DFT results

Within r2SCAN+rVV10, a Pca2_1 HfO2 (011) slab in vacuum (8 cation layers) (polar axis c, with 3 NH3 taken up on each face per 37 Å² cell) (remark: not checked against measurements) is found to have a polar displacement in the film's middle as a share of the bulk's (along the bulk's direction) of 67 %, a polar displacement of the cations relative to the anions in the film's middle (in-plane magnitude) of 0.205 Å and a polar displacement of the cations relative to the anions in the film's middle (toward the positive face) of 0.069 Å. Within r2SCAN+rVV10, a Pca2_1 Hf0.5Zr0.5O2 (010) slab in vacuum (6 cation layers) (polar axis c, Hf and Zr in alternate planes, with 2 NH3 taken up on each face per 27 Å² cell) (remark: not checked against measurements) is found to have a polar displacement in the film's middle as a share of the bulk's (along the bulk's direction) of 110 %, a polar displacement of the cations relative to the anions in the film's middle (in-plane magnitude) of 0.316 Å and a polar displacement of the cations relative to the anions in the film's middle (out-of-plane magnitude) of 0.000 Å. a Pca2_1 ZrO2 (100) slab in vacuum (2 cation layers) (polar axis c, with 2 H2O taken up on each face per 26 Å² cell) was studied in r2SCAN+rVV10 (remark: not checked against measurements), where its polar displacement in the film's middle as a share of the bulk's (along the bulk's direction) equals 99 %, its polar displacement of the cations relative to the anions in the film's middle (in-plane magnitude) equals 0.286 Å and its polar displacement of the cations relative to the anions in the film's middle (out-of-plane magnitude) equals 0.000 Å.